First-principles data

With DFT (r2SCAN), we obtain for TaRh5Zn4 [P4/mmm] an avg. Im ε_inter for λ from 800 to 2500 nm of 36.
With DFT (r2SCAN), we obtain for ZrTaAu [P4/nmm] an avg. Im ε_inter for λ from 800 to 2500 nm of 28.